Formula; Space group; Theory; Mean atomic volume [Å³ per atom]
AuZn5; #189; r²SCAN; 14.5
MgPd6Ga5; #65; r²SCAN; 14.7
ordered Rb0.75K0.25F; #221; r²SCAN; 21.6
La2Zn3In; #69; r²SCAN; 24.6